Computed values

Task: estimate the PBEsol result for ordered In0.5Ga0.5N [P3m1] (on the lattice of InAlN2).
Answer: mean distance to the closest neighbouring atom 1.970 Å and mean bond length between the Ga site and its 4 nearest neighbours 1.972 Å